Simulation summary

Si2N2O (space group Cmc21), B on Si's site next to O on N's site, charge 0, C1 symmetry, atom: the defect's O, with 2 Si as neighbours by r2SCAN meta-GGA → Si–O–Si valence angle 126 deg